Simulation summary

1. Sr3Bi2O (Pbam), temperature: 300, bands: hse06: derived from Boltzmann transport at a constant relaxation time (r²SCAN's bands fitted to HSE06's, with spin-orbit coupling), and from Boltzmann transport with scattering in proportion to the density of states (r²SCAN's bands fitted to HSE06's, with spin-orbit coupling) S (undoped, T = 300 K, consensus of the CRTA and DOS scattering models) 0.0 uV/K
2. Ba2Sr4Ge3N4 (Ccce), temperature: 300, bands: hse06: derived from Boltzmann transport at a constant relaxation time (r²SCAN's bands fitted to HSE06's, with spin-orbit coupling), and from Boltzmann transport with scattering in proportion to the density of states (r²SCAN's bands fitted to HSE06's, with spin-orbit coupling) S (undoped, T = 300 K, consensus of the CRTA and DOS scattering models) 154 uV/K